{"formula": "Al₂O₃", "case": "Al recoil, corundum structure, bonded to 6 O, 190-atom cell at 0 K, kicked about 3° off the line of one of its bonds, towards that neighbour, 3° from pointing at a bonded neighbour, 115° from the c axis, on a line that passes 0.1 Å from the O atom 1.9 Å ahead, one trajectory after a recoil of 39.1 eV", "xc": "r2SCAN molecular dynamics", "number of surviving Al vacancies": 0.00, "number of surviving O vacancies": 1, "total number of atoms left in interstitial, off-lattice or antisite positions": 2, "number of atoms that replaced another atom of the same element": 0.00, "final distance of the primary recoil atom from its original lattice site [Å]": 0.1}
{"formula": "Pt₂Al₃", "sg": "P3̄m1, No. 164", "case": "averaged over orientations, single crystal with fully diffuse surfaces", "xc": "r2SCAN + a Boltzmann size-effect model", "remark": "not checked against measurements; its bulk resistivity comes from a calculation that missed its lab check", "electrical resistivity as a 5 nm thin film at 295 K [μΩ cm]": 22.9, "electrical resistivity as a 10 nm thin film at 295 K [μΩ cm]": 15.4, "electrical resistivity as a 20 nm thin film at 295 K [μΩ cm]": 11.1, "electrical resistivity as a 50 nm thin film at 295 K [μΩ cm]": 8.29}
{"formula": "diamond cubic Si", "sg": "Fd3̄m, No. 227", "case": "carbon–gallium defect pair (Cᵢ–Ga(Si)), charge -1, Cs symmetry, atom: the defect's C, with 3 Si as neighbours", "xc": "DFT (r2SCAN)", "on-site IFC along the stiffest principal axis (rest of the lattice fixed) [eV/Å²]": 42.7, "on-site IFC (intermediate axis, other atoms fixed) [eV/Å²]": 21.3, "self-force constant along the softest principal axis with the rest of the lattice frozen [eV/Å²]": 1.52}
{"formula": "amorphous oxide with a metal composition of In:Ga:Zn = 1:1:2", "case": "In atom (neighbours O at 2.06, 2.07, 2.10, 2.15 and 2.16 Å; nearest metal Zn at 3.00 Å; 4.77 Å from the defect) at an O vacancy (charge +1; the missing O was bonded to 1 In and 2 Ga; nearest metals Ga at 1.8 Å, In at 2.3 Å, Ga at 3.0 Å, Zn at 3.1 Å and Ga at 3.4 Å)", "xc": "LAK on r2SCAN geometries", "remark": "not checked against measurements; a learned potential made the glass; it may ionize in a larger cell; the isotropic part lacks core polarization; this form is never the stable one in HSE06", "¹¹⁵In hyperfine tensor average (A_xx + A_yy + A_zz)/3 [MHz]": 316, "¹¹⁵In hyperfine coupling tensor principal component (smallest in magnitude) [MHz]": 309, "¹¹⁵In A-tensor principal value (middle by absolute value) [MHz]": 310, "largest-magnitude eigenvalue of the In-115 hyperfine matrix [MHz]": 330}
{"formula": "Mg_Ga substitutional defect at the 180° DW on (213̄0) in wz-GaN", "case": "an IDB* with a kink every 2½ cells, whose step moves those kinks, charge -1, one defect per 87 Å² of wall", "xc": "r2SCAN on r2SCAN+rVV10 geometries", "remark": "not checked against measurements; uncorrected for its images' field, which can attract the wall", "barrier to the wall stepping through the defect in the more favourable direction [eV]": 1.056, "ΔE‡ of the domain-wall step through the defect, harder direction [eV]": 1.060, "overall migration barrier of the domain wall past the defect in the easier direction [eV]": 1.226, "largest overall uphill energy for the domain wall to get past the defect, harder of the two directions [eV]": 1.280}
{"formula": "Ti(OMe)4 adsorbed on bare anatase TiO2(101)", "case": "coverage 0.86 per nm², intact", "xc": "r2SCAN+rVV10", "net charge of the adsorbed species by Bader partitioning [e]": 0.14, "vacuum level shift ΔE_vac due to adsorption [eV]": -0.87}
{"formula": "amorphous oxide with a metal composition of In:Ga:Zn = 4:2:3", "case": "O atom (of those within 4 Å) whose 1s level changes most at an O vacancy (charge +2)", "xc": "r2SCAN with half a core hole", "remark": "such values missed their lab check; a learned potential made the glass; some sites aren't minima in HSE06; some sites include a lasting rearrangement of the glass", "O K-edge absorption centroid (528–548 eV, 1 eV broadening, calibrated to the measured ZnO peak, maximum over 16 sites) [eV]": 539.38, "1σ spread of the O K-edge absorption centroid over 16 sites [eV]": 0.46, "O K-edge onset shift relative to the same atom without the defect, averaged over 16 sites [eV]": -0.08, "lowest value over 16 sites of the oxygen K-edge X-ray absorption onset shift, referenced to the same atom without the defect [eV]": -0.92, "shift in the O K-edge onset energy relative to the same atom in the defect-free structure, highest value among 16 sites [eV]": 0.66, "standard deviation (1σ) of the O K-edge absorption onset shift over 16 sites [eV]": 0.44}
{"formula": "the reaction 1/2 [RhCl(PF3)2]2(g) + 3/2 SiH2Cl2(g) → RhSi(s) + 2 PF3(g) + 1/2 SiCl2(g) + 3 HCl(g)", "xc": "optB88-vdW//rev-vdW-DF2", "remark": "this method missed its lab check, putting depositions too far uphill", "reaction energy without zero-point or thermal corrections [eV]": 1.85, "free energy of reaction, ΔG_r, at 200 °C and a partial pressure of 1 bar for each gas [eV]": -0.78, "free energy of reaction, ΔG_r, at 300 °C and a partial pressure of 1 bar for each gas [eV]": -1.27, "free energy of reaction, ΔG_r, at 400 °C and a partial pressure of 1 bar for each gas [eV]": -1.77}
{"formula": "one Se atom on free-standing monolayer h-BN with a divacancy", "xc": "r2SCAN+rVV10", "remark": "barely checked against measurements", "binding energy E_b at the lowest-energy site (with respect to the isolated atom, positive for binding) [eV]": 6.02, "energy relative to an adatom on the pristine sheet (at its deepest site) [eV]": -5.57}
{"formula": "C", "sg": "Fd3̄m, No. 227", "case": "30° Shockley partial dislocation, Burgers vector 1/6⟨112⟩, line along ⟨110⟩, glide plane (111), core structure: shuffle set, without the glide set's core column, dipole array with cores 12 Å apart", "xc": "DFT (r2SCAN)", "remark": "this method missed its lab check", "core energy relative to the lowest-energy core structure in r2SCAN [eV/Å]": 1.194}
{"formula": "amorphous oxide with a metal composition of In:Ga:Zn = 4:1:1", "case": "102 O atoms, defect-free, quenched sample 4", "xc": "DFT (r2SCAN)", "remark": "such values missed their lab check; a learned potential made the glass", "¹⁷O C_Q magnitude averaged over all sites [MHz]": 2.98, "average absolute ¹⁷O NQCC (C_Q) across the 25 sites bonded to 3 metal cations [MHz]": 4.49, "average absolute ¹⁷O NQCC (C_Q) across the 77 sites bonded to 4 metal cations [MHz]": 2.49}
{"formula": "surface reaction CH₂OH_ads → HCHO_ads + H_ads on single-crystal Pt(111)", "xc": "harmonic transition-state theory on r2SCAN+rVV10//rev-vdW-DF2", "remark": "the same calculation in rev-vdW-DF2 missed its lab check on barriers", "log10 of the forward rate coefficient in s⁻¹ at 200 °C": 5.7, "log10 of the forward rate coefficient in s⁻¹ at 300 °C": 6.7, "log10 of the forward rate coefficient in s⁻¹ at 400 °C": 7.5, "log10 of the reverse reaction rate per site in s⁻¹ at unit coverages and 300 °C": 8.1}
{"formula": "TiSi₂", "sg": "Fddd, No. 70", "case": "fluorine interstitial migration, with a the shortest axis and c the longest, in the fastest direction, along [100]", "xc": "RPBE + harmonic transition-state theory on rescaled r2SCAN geometries and vibrations", "remark": "not checked against measurements; most of the impurity would be trapped at vacancies, so a measured diffusivity would be lower", "log₁₀[D(100 °C)/(m² s⁻¹)]": -10.5, "log₁₀[D(400 °C)/(m² s⁻¹)]": -9.0, "log₁₀[D(800 °C)/(m² s⁻¹)]": -8.1, "effective activation energy of diffusivity, −k_B d(ln D)/d(1/T), at 400 °C [eV]": 0.25, "common logarithm of the diffusion frequency factor D₀ in m²/s at 400 °C": -7.1}
{"formula": "atomic Cl adsorbed on N/Ti-terminated TiN(100)", "xc": "RPBE//rev-vdW-DF2", "remark": "the same calculation in rev-vdW-DF2 missed its lab check", "adsorbate binding energy (negative = attractive) [eV]": -3.62, "reaction energy of formation from gaseous HCl and gaseous H₂ [eV]": -1.42}
{"formula": "non-crystalline In-Zn oxide of metal composition In:Zn = 1:2", "case": "O atom (bonded to 3 In and 1 Zn; 3.60 Å from the defect) at an O vacancy (charge +2; the missing O was bonded to 4 In; nearest metals In at 2.4 Å, In at 2.4 Å, In at 2.5 Å, In at 2.7 Å and Zn at 3.0 Å)", "xc": "DFT (r2SCAN)", "remark": "such values missed their lab check; a learned potential made the glass; the structure isn't a minimum in HSE06", "¹⁷O C_Q [MHz]": 2.83, "η_Q": 0.16}
{"formula": "aqueous Si-O scission with HF₂⁻ as the etching species (Si(OH)F₂-OSi(OH)₃ cluster for SiO₂)", "case": "3 further explicit waters, etchant at 1 mol/L, associative path", "xc": "PBE0-D3(BJ)/SMD//B3LYP-D4", "remark": "this method missed its lab check", "relative free energy of the product complex (PC) at 25 °C, with the sum of the isolated reactants set to zero [kJ/mol]": -21.4}
{"formula": "α-cristobalite SiO₂(101) with 4.9 single Si-OH groups per nm²", "case": "reaction O-Zr(C5H5)(NMe2)2* → O-Zr(C5H5)(NMeCH2)* + HNMe2 (hydrogen transfer between ligands; following O-H* + ZrCp(NMe2)3 → O-Zr(C5H5)(NMe2)2* + HNMe2; the grafted Zr is bonded to one O of the surface), 1.63 nm² cell", "xc": "RPBE//r2SCAN+rVV10", "remark": "not checked against measurements", "barrier height [eV]": 1.44, "reverse barrier from the adsorbed products [eV]": 0.73}
{"formula": "an adatom of O on free-standing monolayer h-BN", "xc": "hybrid DFT (HSE06)", "remark": "such values missed their lab check", "(+/0) level relative to the valence band maximum [eV]": -1.43, "defect level ε(+1/0) with respect to the vacuum level [eV]": -7.99, "(0/-) level relative to the valence band maximum [eV]": 3.22, "defect level ε(0/-1) with respect to the vacuum level [eV]": -3.35, "(-/2-) level relative to the valence band maximum [eV]": 6.33, "defect level ε(-1/-2) with respect to the vacuum level [eV]": -0.23}
{"formula": "Al₀.₂₅Ga₀.₇₅N(0001) with an overlayer of Al₂O₃", "case": "O vacancy (charge 0; 3.2 Å into the amorphous Al2O3 from the interface at the N face (000-1) of Al0.25Ga0.75N; nearest its centre are Al at 1.7 Å, Al at 2.2 Å and Al at 2.3 Å) in a stack", "xc": "PBEsol on HSE06 geometries", "remark": "atoms' shifts narrowly missed their lab check; one small model of the interface; the glass has partly ordered", "defect-induced initial-state O 1s binding-energy shift for one atom 3.3 Å from the defect center (lower-valued of 2 site types at that distance) [eV]": -0.09, "defect-induced chemical shift of the oxygen 1s binding energy (initial state, one atom, higher-valued of 2 environments at 3.3 Å from the defect centre) [eV]": 0.00, "defect-induced Al 2p core-level binding-energy shift without final-state effects, for an individual atom 3.4 Å from the defect centre [eV]": 0.12}
{"formula": "amorphous oxide with a metal composition of In:Ga:Zn = 3:1:2", "case": "O atom (bonded to 1 In and 3 Zn; 3.48 Å from the defect) at an O vacancy (charge 0; the missing O was bonded to 3 In; nearest metals In at 1.3 Å, In at 1.9 Å, In at 2.6 Å, In at 3.6 Å and Zn at 3.8 Å)", "xc": "LAK on r2SCAN geometries", "remark": "such values missed their lab check; a learned potential made the glass", "¹⁷O C_Q [MHz]": 1.33}
{"formula": "perovskite compound LaAlO₃", "case": "(001) film at -1% biaxial strain, space group I4/mcm, pseudocubic axes a ≤ b", "xc": "r2SCAN+rVV10", "remark": "this method missed its lab check; r2SCAN+rVV10 missed a lab check of how strain shifts anatase's soft mode", "soft-mode frequency along the a axis [cm^-1]": 185, "b-axis soft-mode frequency [cm^-1]": 185, "wavenumber of the soft transverse optical phonon polarised along c [cm^-1]": 186, "proportion of the ionic dielectric response along a arising from the soft phonon": 0.78, "soft-mode dielectric strength normalised to the sum over all polar phonons (E ∥ b)": 0.78, "c-axis soft-mode contribution normalized to the c-axis ionic dielectric constant": 0.78}
{"formula": "wurtzite AlN", "sg": "P63mc", "case": "interstitial W", "xc": "hybrid DFT (HSE06)", "remark": "a lower state may be missing; the guest may have taken a host atom's site; a further charge may be stable; this method missed its lab check", "highest stable charge q [e]": 5}
{"formula": "extra molybdenum atom in organosilicate glass (SiCOH) in which every Si bears one methyl group", "case": "charge +1, mean over cells", "xc": "PBEsol on r2SCAN geometries", "remark": "not checked against measurements; the glass is a bond-switching model; a saddle is unconfirmed", "barrier to diffuse 10 Å from its lowest-energy site [eV]": 1.33}
{"formula": "tetragonal PbTiO3", "sg": "P4mm", "case": "Na on Ti's site", "xc": "hybrid DFT (HSE06)", "remark": "the host's gap is unsure", "(-/3-) level relative to the valence band maximum [eV]": 0.37, "(-/3-) level's depth below the conduction band minimum [eV]": 2.78}